Calculated properties

Compound; Space group; Case; Theory; Remark; Result
gas-phase dissociative attachment (e + GaF(NH2) → NH2⁻ + GaF); -; -; r2SCAN-D4//ωB97X-D3(BJ); not checked against measurements; 0 K thermochemical limit for the reaction 0.73 eV
vacancy-compensated Lu-doped Pca2₁ Hf0.5Zr0.5O2, Lu on 6.25% of cation sites and vacancies on 1.56% of O sites; -; (001) thin film under -2% epitaxial strain, equal biaxial, one Hf15Zr15Lu2O63 SQS supercell, single-domain, Cartesian 1 along the longest lattice vector of the polar cell, 3 along +P with fluorite as the zero of polarization; GGA-PBEsol; not checked against measurements; substrate-clamped piezoelectric constant d33,f in the out-of-plane direction -1.78 pm/V
InGaZnO4; P2/m; manganese substitutional on gallium, Ga and Zn ordered in rows, charge 0, spin 2, about Cs symmetry, nucleus: Ga with 5 O at 1.90 to 2.08 Å, 3.03 Å from the atom with the most spin; HSE06; the isotropic part lacks core polarization; "gallium-69 contact hyperfine constant 15.6 MHz; ⁶⁹Ga anisotropic hyperfine parameter b (A∥ = a + 2b) 0.98 MHz"
aqueous cleavage of the Si-N bond of SiH(NH2)2-NHSiH3 (a cluster model of hydrogen-rich nitride or polysilazane) by F⁻; -; microsolvated by 3 extra waters, 1 mol/L etchant, associative route; LC-ωPBE-D3(BJ)/SMD//B3LYP-D4; "this method missed its lab check; ωB97M-V's Si-N barriers are far below those from measured etch rates"; "free energy of activation ΔG_act (25 °C, max. rise from reactants or any prior minimum) 78.0 kJ mol⁻¹; log10 of the per-bond transition state theory rate in s⁻¹ at 25 °C in 1 M etchant -0.9"
neutral I atom interacting with a neutral Cs atom in vacuum; -; lowest-energy electronic solution found, head-on encounter, energy as ECM; scalar-relativistic Hartree-Fock; not checked against measurements; "apsis of the collision at 1 eV 2.490 angstrom; apsis of the collision at 3 eV 2.361 angstrom; apsis of the collision at 10 eV 2.101 angstrom; apsis of the collision at 30 eV 1.759 angstrom; apsis of the collision at 100 eV 1.368 angstrom; apsis of the collision at 300 eV 1.047 angstrom"
w-AlN:Sc with Sc at 16.7% of cation sites, filling adjacent (0001) cation layers successively; -; Al40Sc8N48 periodic cell, no epitaxial constraint, relaxed lattice; r²SCAN; the same calculation in r2SCAN+rVV10 missed its lab check; k_t² 7.3 %
Br-atom loss on electron ionization of gaseous HfBr4 (products: HfBr3⁺ + Br + 2 e⁻); -; -; ωB97M-V//ωB97X-D3(BJ); not checked against measurements; 0 K thermochemical limit for the reaction 12.05 eV
Ag; Fm-3m; CTB on (111), εxx = εyy = +2%, with x and y in the plane; r²SCAN; rough; normal displacement across the fault (positive for expansion) 0.01 angstrom